r2SCAN with half a core hole gives an O atom (neighbours Ga at 1.88 Å (which has 4 O), In at 2.18 Å (6 O), In at 2.26 Å (5 O), In at 2.29 Å (5 O); 2.72 Å from the defect) at an O vacancy (charge 0; the missing O was bonded to 2 In and 2 Zn; nearest metals Zn at 1.5 Å, Zn at 1.9 Å, In at 1.9 Å, In at 2.4 Å and Ga at 3.5 Å) in amorphous InGaZnO4 quenched at 270 K/ps (1 eV broadening, energy scale calibrated to ZnO's measured peak) (remark: such values missed their lab check; a learned potential made the glass) an onset of the O K-edge absorption (where the cross-section reaches 0.25 Mb) of 531.86 eV, a centroid of the O K-edge absorption (over 528 to 548 eV) of 538.37 eV, a peak energy of the O K-edge absorption (1st of 2 peaks) of 533.4 eV and a peak energy of the O K-edge absorption (2nd of 2 peaks) of 537.5 eV.